Computed values

## β-Ga2O3 (#12), substitutional Fe impurity at the Ga site (FeGa), charge +1, spin 2, on the Ga site with 6 O at a mean 2.00 Å, about C1 symmetry, nucleus: O with 1 Fe at 1.87 Å and 2 Ga at 1.88 Å, 1.87 Å from the atom with the most spin
HSE06 results
remark: the ground state is unsure
¹⁷O A-tensor eigenvalue of smallest magnitude: -3.26 MHz
¹⁷O A-tensor eigenvalue of intermediate magnitude: -6.51 MHz
¹⁷O A-tensor eigenvalue of largest magnitude: -12.7 MHz
core spin-polarisation contribution to A_iso(¹⁷O): 1.49 MHz

## pristine W(110), ordered monolayer of the phosphonic acid C6H7O3P (R-PO(OH)2 → RPO3* + H2, R = phenyl), 4.72 molecules per nm², 2 per cell
rev-vdW-DF2 results
remark: this kind of calculation missed its lab check; such tilts were far too large
mean tilt angle θ of the tails relative to the surface normal: 5 °

## bare Ru(0001) surface, reaction MoO2Cl2 → MoO2Cl* + Cl* at a full inhibitor layer of trimethoxy(propyl)silane (bound by Si(nPr)(OMe)3 → SiC6H15O3* + ½ H2; 1.9 per nm²), 1.57 nm² cell
optB88-vdW//r2SCAN+rVV10 results
remark: not checked against measurements; the inhibitors move aside, over an unknown barrier; the top may be a constrained point on the way into the layer
transition-state energy relative to the separated reactants: -0.41 eV

## interstitial H in amorphous In-Zn oxide (In:Zn = 5:1)
HSE06 (relaxed in HSE06) results
remark: a learned potential made the glass; not checked against measurements; the RPA puts such levels lower in energy; some of its traps are shallow in r2SCAN, and may ionise in a larger cell
sample-to-sample standard deviation of the ε(+1/-1) charge transition level, each charge state at its most stable site: 0.24 eV

## Si(001)-(2×1), bare except at the reaction site, reaction SiH2* → Si* + H2(g) (elimination from an adsorbed fragment; the group's H leaves with one of its own H atoms) bridging neighbouring atoms of two dimers in one row (Si and Si), 2.36 nm² cell
r2SCAN+rVV10 results
remark: not checked against measurements; the reference surface relaxed to a lower form
reaction barrier: 1.95 eV
reverse activation barrier measured from the adsorbed final state: 0.71 eV

## gas-phase reaction WH6 + H2O → WH5(OH) + H2
ωB97M(2)//PBE0-D3(BJ) results
remark: not checked against measurements
reaction enthalpy ΔHr at T = 298 K: -149.3 kJ/mol

## Ir(111) with a quarter monolayer of O adsorbed at fcc hollows in a (2×2) pattern, C atom (bonded to 3 H and N; C-N 1.40 Å; one of 2 alike) of intact adsorbed SiMe2(NMe2)2, coverage 0.98 per nm²
r2SCAN on r2SCAN+rVV10 geometries results
ground-state Bader charge of C: 0.43 e
atoms-in-molecules (AIM) charge on C with the core vacancy present and its charge counted: -0.71 e
Bader electrons gained by the adsorbate upon core-hole creation (overestimates the charge transfer): 0.57

## Cl on O's site in amorphous InGaZnO4 (cooled at 3 K/ps), at an O site originally bonded to Ga at 1.87 Å, Zn at 2.06 Å, In at 2.12 Å
HSE06 results
remark: a learned potential made the glass; not checked against measurements; one site in one model
Ec − ε(1−/1+): -0.76 eV

## D019 MoRh3, (11-20) top surface, current in that plane and perpendicular to [0001], single crystal with fully diffuse surfaces
r2SCAN + a Boltzmann size-effect model results
remark: not checked against measurements; its bulk resistivity comes from a calculation that missed its lab check
resistivity of a 5 nm wide square wire at 295 K: 38.1 μΩ·cm
resistivity of a 10 nm wide square wire at 295 K: 29.3 μΩ·cm
resistivity of a 20 nm wide square wire at 295 K: 24.5 μΩ·cm

## baddeleyite (ZrO2), substitutional Te impurity at the O site (TeO), on the O site with 3 Zr neighbours at a mean 2.09 Å, net spin 1 μB at charge +1 and 0 μB at charge 0
r²SCAN results
remark: it has rearranged away from the named sites; one charge is never the lowest (negative U); the host also self-traps holes; such barriers missed their lab check, and real ones can be far lower
Marcus-theory energy barrier to hole capture, initial charge 0: 0.28 eV

## reactant complex of the gas-phase abstraction Ru(CH3)Cp(CO)2 + OH → Ru(CH2)Cp(CO)2 + H2O, doublet
ωB97X-D3(BJ) results
S_rel (298 K, 1 bar, separated reactants as zero): -112.4 J/(mol K)
total Hirshfeld charge of the reactant 1 fragment: 0.04 e
total spin population on the atoms of the first reactant: 0.04

## aqueous cleavage of the Zn-O bond of Zn(OH)(H2O)2-OZn(OH)(H2O)2 (a cluster model of an oxide of In, Ga, Zn or Sn, such as IGZO or ITO) by HF with H3O⁺, 3 further explicit waters, etchant at 1 mol/L, its parts already together, a path on which the metal first binds the new group
r2SCAN-D4/SMD//B3LYP-D4 results
remark: this method missed its lab check; the change with temperature is unreliable; the metal has fewer neighbors than in many solids, so may react far more easily than its film; the metal may hold too few waters; ωB97M-V's barriers on metals are below measured ones; forms with a further bridge, which can be much lower, were left out
log10 of the pseudo-first-order Eyring rate constant per bond in s⁻¹ at 80 °C and 1 mol/L preassociated etchant: 9.0